Computed values

PBEsol ΔSCF on r2SCAN+rVV10 geometries predicts that a Cl atom (bonded to 3 W of the surface; one of 3 alike) of reacted WOCl4 (split into ClOW (on W) and 3 × Cl (on W)) on adsorbate-free W (110) facet (adsorbate coverage of 0.88 per nm²) (remark: not checked against measurements; other products may be lower) has a core-level Cl 2p3/2 binding-energy shift (relative to Cl bonded to W in gaseous WOCl4, after adding the adsorbate-free surface's work function) of -1.49 eV. PBEsol ΔSCF on r2SCAN geometries predicts that the Hf–vacancy complex (Hf_Si–Vac_N) in beta-N₄Si₃ (charge -3, on the N site with 3 Si at 1.73 to 1.74 Å, atom: Si with 3 N at 1.82 to 1.84 Å, 1.6 Å from the defect) (remark: such values missed their lab check; the frozen core may make Si's shifts 10 to 20% too large) has a core-level Si 2p binding-energy shift (relative to the perfect crystal) of -3.24 eV. r2SCAN gives Li on C's site in C (Fd-3m) (net spin 1 μB at charge -2 and 0 μB at charge -3) (remark: an unsure charge correction; this method missed its lab check) a transition level above valence band (-2/-3) of 3.83 eV and a transition level below conduction band (-2/-3) of 0.53 eV. HSE06 predicts that a Zn-for-Sn substitution in tetragonal rutile O₂Sn (charge +1, spin 3/2, about Cs symmetry, nucleus: O with 2 Sn at 2.15 to 2.16 Å and 1 Zn at 2.36 Å, with the most spin, mean of 2 alike) (remark: a lower, rearranged state exists) has a principal ¹⁷O hyperfine value (smallest in size) of 28.2 MHz, a principal ¹⁷O hyperfine value (middle in size) of 28.7 MHz, a principal ¹⁷O hyperfine value (largest in size) of -106 MHz and a core-polarization part of the isotropic ¹⁷O hyperfine coupling of 38.7 MHz.